1. PdY3O6 (R-3): r2SCAN meta-GGA electron effective mass 12.00 m_e
2. C24H36F3NO2 (P1): r2SCAN+rVV10 volume 8 Å³/atom
3. Mo3Rh2N (P4132): r2SCAN meta-GGA permittivity at 633 nm (ε1) -4.9, permittivity at 633 nm (ε2) 48
4. ZnRh5Fe2B2 (P4/mbm): r2SCAN meta-GGA states at the Fermi level 0.35 per eV per atom
5. V2SbO6 (P42nm): HSE06 hybrid DFT computed least direct gap 1.82 eV
6. PtCaTeO6 (P-31c): r2SCAN meta-GGA hole mass (in the ab plane) 4.4 m_e, hole mass (along c) 4.8 m_e
7. LaMn2CmO6 (Pmc21): r2SCAN+U site moments (Mn) 3.35 μB, site moments (Cm) -6.40 μB
8. C4H6F4O2 (P21/c): r2SCAN meta-GGA r2SCAN gap without the coupling 6.57 eV
9. Pa2CsBr8 (P-1): r2SCAN+rVV10 shifted to the HSE06 gap computed onset above band gap 0.01 eV, onset of direct absorption at 10 per μm 4.49 eV, direct absorption at 589 nm 0.26 per μm, efficiency of an ideal solar cell 0.5 μm thick by direct absorption 19.7 %
10. C2H10Ga2Ge4N2O12 (P-1): r2SCAN+rVV10 gap slope with pressure 36.8 meV/GPa, computed gap slope with log volume -1.43 eV, hydrostatic bulk modulus 38.7 GPa
11. MnPbK2Cl6 (C2/m): r2SCAN+U+rVV10 nearest neighbours (Mn–Cl) 2.53 Å, nearest neighbours (Pb–Cl) 2.85 Å, nearest neighbours (K–Cl) 3.09 Å
12. SmMn2O5 (Pbam): HSE06 hybrid DFT (remark: 4f levels left out) computed band gap 3.1 eV